First-principles data

SiAsTe$_3$ [#10] / HSE06 / computed E$_g$ 1.51 eV
corundum-type manganic oxide [#167] / r2SCAN+U / formation energy per atom -1.95 eV per atom [lab value: Mn2O3 (phase not stated): formation enthalpy = -959.7 kJ/mol, or -1.989 eV/atom (298 K)]